Mg4Sc5Au (space group P4/mmm, #123), Al-for-Mg substitution (Al_Mg) (8-fold site), 1 out of 16 / r2SCAN / density of electronic states g(E) within roughly 0.4 eV on either side of the Fermi level 0.872 states/eV per atom
ordered W0.5Mo0.5Al5 (space group P312, #149), Zn-for-Al substitution (Zn_Al) (site 1 of 5), 1 out of 30 / HSE06 / density of electronic states g(E) within roughly 0.4 eV on either side of the Fermi level 0.137 states/eV per atom
Y6SiS5 (space group C2/m, #12), Se-for-S substitution (Se_S) (site 2 of 3), Se doping level: 5% / TM / density of electronic states g(E) within roughly 0.4 eV on either side of the Fermi level 0.386 states/eV per atom
L10 AuCu (space group P4/mmm), Y substituting for Au, 1 in 16 / r2SCAN / density of electronic states g(E) within roughly 0.4 eV on either side of the Fermi level 0.297 states/eV per atom
Mn2Al3Si2 (space group Cm, #8) / r2SCAN / density of electronic states g(E) within roughly 0.4 eV on either side of the Fermi level 0.456 states/eV per atom / spin polarization ratio near the Fermi energy -20.20 % / highest spin moment of any atom 0.181 μ_B
VMoMn4 (space group F-43m, #216), Co-for-Mn substitution (Co_Mn), 1 out of 16 / HSE06 / density of electronic states g(E) within roughly 0.4 eV on either side of the Fermi level 0.807 states/eV per atom
BaSrRu2O6 (space group I-42m, #121) / r2SCAN+D3(BJ) / density of electronic states g(E) within roughly 0.4 eV on either side of the Fermi level 0.296 states/eV per atom / spin polarization ratio near the Fermi energy -67.75 % / highest spin moment of any atom 1.257 μ_B
Zr4AlN2 (space group Cmcm), neutral Zr vacancy (3-fold site), 28-atom cell / r2SCAN+D3(BJ)-ATM / density of electronic states g(E) within roughly 0.4 eV on either side of the Fermi level 0.378 states/eV per atom
Zr3Ir (space group Pm-3n, #223) / BEEF-vdW / density of electronic states g(E) within roughly 0.4 eV on either side of the Fermi level 1.256 states/eV per atom
Nb (columbium), substitutional Al atom (Al_Nb), 1 out of 32 / r2SCAN+SOC / density of electronic states g(E) within roughly 0.4 eV on either side of the Fermi level 1.282 states/eV per atom
La3NiAl5 (space group P-62m), Sn substituting for Al (6-fold site), 6.67% Sn / PBEsol / density of electronic states g(E) within roughly 0.4 eV on either side of the Fermi level 0.671 states/eV per atom
Ta4Rh3 (space group P6/mmm, #191), neutral O interstitial defect (O_i), 28 atoms/cell / r2SCAN+D3(BJ)-ATM (remark: doubtful: the average over energy may be far from the value at the Fermi level itself, and can even change the other way) / density of electronic states g(E) within roughly 0.4 eV on either side of the Fermi level 0.637 states/eV per atom
Mg2Ni10As3P (space group C2, #5) / HSE06 / density of electronic states g(E) within roughly 0.4 eV on either side of the Fermi level 0.384 states/eV per atom / enthalpy of mixing ΔH_mix from the Immm end members MgNi5P2 and MgNi5As2 2.598 meV/atom
Mo2CrPtN (space group P4/mmm), neutral Mo vacancy, 30-atom cell / r2SCAN (remark: doubtful) / density of electronic states g(E) within roughly 0.4 eV on either side of the Fermi level 0.715 states/eV per atom / spin polarization ratio near the Fermi energy -5.87 % / cell spin magnetic moment 6.827 μ_B / highest spin moment of any atom 2.270 μ_B
Y2ZnAl (space group Amm2, #38), Sn-for-Zn substitution (Sn_Zn), 1 out of 6 / r2SCAN+SOC / density of electronic states g(E) within roughly 0.4 eV on either side of the Fermi level 0.864 states/eV per atom
Mg3Sc4Cu (space group P4/mmm, #123) / PBEsol / density of electronic states g(E) within roughly 0.4 eV on either side of the Fermi level 1.076 states/eV per atom
delta-WN (space group P-6m2), Ag substituting for W, 1 in 18 / r2SCAN-L / density of electronic states g(E) within roughly 0.4 eV on either side of the Fermi level 0.404 states/eV per atom
Pd3NiZn2 (space group Cmmm) / r2SCAN / density of electronic states g(E) within roughly 0.4 eV on either side of the Fermi level 0.530 states/eV per atom / spin polarization ratio near the Fermi energy -51.65 % / highest spin moment of any atom 0.764 μ_B
211 MAX phase Nb2AlC, Sn-for-Al substitution (Sn_Al), Sn doping level: 25% / HSE06 / density of electronic states g(E) within roughly 0.4 eV on either side of the Fermi level 0.329 states/eV per atom
ZrFeRhGa (space group F-43m, #216) / WC / density of electronic states g(E) within roughly 0.4 eV on either side of the Fermi level 0.372 states/eV per atom
ZrCuAl (space group P31m, #157) / r2SCAN / density of electronic states g(E) within roughly 0.4 eV on either side of the Fermi level 0.451 states/eV per atom
Ge3Sb2SeTe5 (space group P1, #1) / LDA (remark: doubtful) / density of electronic states g(E) within roughly 0.4 eV on either side of the Fermi level 0.273 states/eV per atom
NbSi7C8 (space group P-4m2, #115), Al-for-Si substitution (Al_Si) (site 3 of 3), 1 out of 14 / GFN1-xTB (tight binding) / density of electronic states g(E) within roughly 0.4 eV on either side of the Fermi level 0.336 states/eV per atom
Sc12ZrAl3 (space group P4/mmm), neutral Sc vacancy (site 3 of 5), 32-atom cell / PBEsol / density of electronic states g(E) within roughly 0.4 eV on either side of the Fermi level 1.296 states/eV per atom
Sc5Rh6Ga (space group Immm, #71) / GAM / density of electronic states g(E) within roughly 0.4 eV on either side of the Fermi level 0.341 states/eV per atom
GaAlNAs (space group Cm, #8), Pb-for-Ga substitution (Pb_Ga) (next to 3 N), 1 out of 9 / r2SCAN / density of electronic states g(E) within roughly 0.4 eV on either side of the Fermi level 0.110 states/eV per atom
ZrSnS3Te (space group P3m1, #156), neutral S vacancy (V_S) (site 2 of 3), 24 atoms/cell / LDA / density of electronic states g(E) within roughly 0.4 eV on either side of the Fermi level 0.195 states/eV per atom
Mg5Zn (space group R32, #155), neutral Zn vacancy (V_Zn), 48 atoms/cell / HSE06 (remark: doubtful) / density of electronic states g(E) within roughly 0.4 eV on either side of the Fermi level 0.290 states/eV per atom
Ti2HfNb2C5 (space group R3m), neutral Nb-on-Ti antisite (site 2 of 2), 40-atom cell / HISS / density of electronic states g(E) within roughly 0.4 eV on either side of the Fermi level 0.196 states/eV per atom
MgGa6Al (space group P4/mmm, #123) / PBEsol+D3(BJ) / density of electronic states g(E) within roughly 0.4 eV on either side of the Fermi level 0.368 states/eV per atom
Ni14GaAl (space group P4/mmm), neutral Ni vacancy (site 2 of 5), 32-atom cell / r2SCAN / density of electronic states g(E) within roughly 0.4 eV on either side of the Fermi level 0.913 states/eV per atom / spin polarization ratio near the Fermi energy -62.90 % / cell spin magnetic moment 15.81 μ_B / highest spin moment of any atom 0.927 μ_B
La2PtCu3 (space group Fmmm, #69) / SG4 / density of electronic states g(E) within roughly 0.4 eV on either side of the Fermi level 0.625 states/eV per atom